Simulation summary

Q: What does PBEsol + Boltzmann transport with a constant mean free path give for orthorhombic Fe3Al2Si4 (space group Cmcm, orthorhombic) (relaxed using the r2SCAN functional, a the shortest axis and b the longest) (remark: the same calculation in r2SCAN missed its lab check; so anisotropic that a polycrystal's value can lie far from the mean)?
A: The Hall carrier density at 295 K from the absolute value of the average Hall coefficient is 0.275 ×10²² cm⁻³.

Task: estimate the rev-vdW-DF2 result for the reaction CO* → C* + O* on Al-terminated θ-CuAl2(001) (remark: this method missed its lab check).
Answer: forward activation barrier from the adsorbed reactant 0.38 eV and apparent activation barrier, referenced to the gas-phase reactant -0.44 eV

Task: estimate the PBE0-D3(BJ) result for the gas-phase reaction TiI4 + HF → TiFI3 + HI (remark: not checked against measurements; the barrier from the reactants' complex may be much higher).
Answer: one-step barrier height in enthalpy at 298 K with respect to the free reactants 30.9 kJ mol⁻¹ and activation entropy at 298 K and 1 bar for a single step, relative to separated reactants -124 J/(mol K)

Q: What does GGA-PBEsol give for vacancy-compensated Gd-doped Pca2₁ ZrO2, Gd on 18.8% of cation sites and vacancies on 4.69% of O sites (σ = 0, Zr26Gd6O61 SQS (one configuration), monodomain, direction 1 = longest axis, direction 3 = +P defined from the fluorite structure) (remark: not checked against measurements; the polar phase is strongly distorted; a more distorted form of the stress-free polar phase is lower; linear only in small strains; functionals disagree widely)?
A: The piezoelectric constant e33 is -0.27 C m⁻².

Q: What does r2SCAN with HSE06 band edges give for C incorporated on the N sublattice (C_N) in sinoite (disilicon dinitride oxide) (remark: such peaks were too low in GaN; this method missed its lab check on levels)?
A: The PL band maximum ħω_max for radiative capture of a CBM electron in charge state 0 is 2.86 eV.

Task: estimate the r2SCAN+rVV10 result for the band of the bend of HfH bonded to five C, N and O (mixed with the torsion of OH bonded to Si; one mode per cell) at the reacting site after the step O-Hf(C5H5)(NMe2)2* → O-HfH(C5H5)(NMe2)* + MeN=CH2 (earlier: HfCp(NMe2)3 binds at O-H and loses NMe2 as HNMe2) on alpha-cristobalite SiO2 (101) surface carrying 4.9 × 10¹⁴ single silanols/cm² (in-plane cell area of 1.6 nm²) (remark: not checked against measurements; the product may have lower forms).
Answer: per-cell infrared absorption intensity for light polarized normal to the surface 40 km/mol

Q: What does HSE06-D3(BJ) on r2SCAN+rVV10 geometries give for an antiparallel bilayer of HfSe2 on ZrSe2 midway between AbC AcB and AbC BaC stacking (site letters run upward, cations lowercase and anions uppercase, layers constrained to equal in-plane lattice constants) (remark: not checked against measurements)?
A: The ΔV (top vacuum − bottom vacuum) is 22.7 mV.

Q: What does r2SCAN ΔSCF on r2SCAN+rVV10 geometries give for a Cl atom (bonded to Si, and to Zn of the surface) of intact adsorbed SiH2Cl2 on bare non-crystalline InGaZnO4 (adsorbate coverage of 0.86 per nm²) (remark: not checked against measurements; one small patch, and a learned potential made the glass; at best metastable, as a reacted form is lower)?
A: The ΔBE(Cl 2p3/2) vs. Cl bonded to Si in SiH2Cl2(g) is 0.38 eV, the initial-state term of ΔEB(Cl 2p3/2) relative to Cl attached to Si in SiH2Cl2 gas is 1.88 eV and the final-state relaxation contribution to the Cl 2p3/2 chemical shift from chlorine bonded to silicon in the free SiH2Cl2 molecule is -1.50 eV.